DFT results

At the GGA-PBEsol level, the (010) surface of ZrTiPt2Si2 [Pmc21] (22.3 Å thick layer) shows a specific surface energy of 2.51 J/m^2. At the HSE level, substitutional Pb on the Sc site in spinel Sc2ZnO4 (substituted fraction x = 1/8) shows a calculated maximum gap around the Fermi energy of 2.349 eV and a calculated energy gap between occupied and unoccupied states of 0.000 eV.